First-principles data

DFT (r2SCAN) gives the (10-1) surface plane of Ca2MoRe2O12 (calcium molybdenum rhenium oxide) (space group C2/c) a surface energy per unit area of 0.35 J/m^2.